Q: What does r²SCAN give for Pd12In3Sb [P4/mmm, #123]?
A: The CIE L* is 84, the CIELAB a* (+ red, − green) is -2, the CIELAB b* is 1 and the CIELAB chroma C* is 2.